First-principles data

Ti₂NiIrCu₂Ga₂ in P4̄m2, No. 115 by r2SCAN meta-GGA → density of electronic states at ε_F 0.62 per eV per atom
Pd₈Sb₂Se in C2/m, No. 12 by r2SCAN meta-GGA → density of electronic states at ε_F 0.37 per eV per atom
Th₄Pt₃Au in Imm2, No. 44 by r2SCAN meta-GGA → density of electronic states at ε_F 0.64 per eV per atom
BaCa2LaIn4 in R-3m by r2SCAN meta-GGA → density of electronic states at ε_F 0.57 per eV per atom
Sc₃Ge₂ in R3̄, No. 148 by r2SCAN meta-GGA → density of electronic states at ε_F 0.58 per eV per atom
Ag2AuGeSe4 in I-4 by r2SCAN+rVV10 → density of electronic states at ε_F 0.76 per eV per atom
Ca₂LaNi₆Zn₉ in P6/mmm, No. 191 by r2SCAN meta-GGA → density of electronic states at ε_F 0.65 per eV per atom
ZrCoPtZn in F4̄3m, No. 216 by r2SCAN meta-GGA → density of electronic states at ε_F 0.31 per eV per atom
Ca₅Au₂ in C2/c, No. 15 by r2SCAN meta-GGA → density of electronic states at ε_F 0.76 per eV per atom
Ni₁₅GaGe₄ in P4/mmm, No. 123 by r2SCAN meta-GGA → density of electronic states at ε_F 0.53 per eV per atom
Mo₂Cr₄Ge₃C₃ in C2/c, No. 15 by r2SCAN meta-GGA → density of electronic states at ε_F 0.56 per eV per atom
Ni5Ga3Si2 in Cmcm by r2SCAN meta-GGA → density of electronic states at ε_F 0.34 per eV per atom
LaNi2GaGe in P4/nmm by r2SCAN meta-GGA → density of electronic states at ε_F 0.80 per eV per atom
UAuSn in P6₃/mmc, No. 194 by r2SCAN meta-GGA → density of electronic states at ε_F 0.34 per eV per atom
Mn₂Fe₂₁B₆ in Fm3̄m, No. 225 by r2SCAN meta-GGA → density of electronic states at ε_F 0.69 per eV per atom
Sc₅Au₂Si₂ in Cmce, No. 64 by r2SCAN meta-GGA → density of electronic states at ε_F 0.69 per eV per atom
CaNiCu₂ in R3m, No. 160 by r2SCAN meta-GGA → density of electronic states at ε_F 0.44 per eV per atom
Fe₃Ge in Pm3̄m, No. 221 by r2SCAN meta-GGA → density of electronic states at ε_F 0.35 per eV per atom
YCo4 in I4/mmm by r2SCAN meta-GGA → density of electronic states at ε_F 0.66 per eV per atom
YIrGa4Al in P4/mmm by r2SCAN meta-GGA → density of electronic states at ε_F 0.26 per eV per atom
Hf3Zr3IrSb2 in P-62m by r2SCAN meta-GGA → density of electronic states at ε_F 0.60 per eV per atom
Y₄AlSi₄ in C2/m, No. 12 by r2SCAN meta-GGA → density of electronic states at ε_F 0.45 per eV per atom
Y₇InS₅ in Cmcm, No. 63 by r2SCAN meta-GGA → density of electronic states at ε_F 0.51 per eV per atom
Ca₃Cu₇Si₄ in C2/m, No. 12 by r2SCAN meta-GGA → density of electronic states at ε_F 0.29 per eV per atom
NdMnB₄ in Pbam, No. 55 by r2SCAN meta-GGA → density of electronic states at ε_F 0.26 per eV per atom
SrPdBi3 in Pmn21 by r2SCAN+rVV10 → density of electronic states at ε_F 0.46 per eV per atom
La2YAg2Al7 in R-3m by r2SCAN meta-GGA → density of electronic states at ε_F 0.33 per eV per atom
TiFe₂Pt₃ in Pmmm, No. 47 by r2SCAN meta-GGA → density of electronic states at ε_F 0.47 per eV per atom
Sr₂Au₂BiP in P6̄m2, No. 187 by r2SCAN+rVV10 → density of electronic states at ε_F 0.047 per eV per atom
NbMoRhIr in Pmmm, No. 47 by r2SCAN meta-GGA → density of electronic states at ε_F 0.74 per eV per atom
Hg₄Br in C2/m, No. 12 by r2SCAN+rVV10 → density of electronic states at ε_F 0.23 per eV per atom
Y₂FeRu₃ in R3̄m, No. 166 by r2SCAN meta-GGA → density of electronic states at ε_F 0.74 per eV per atom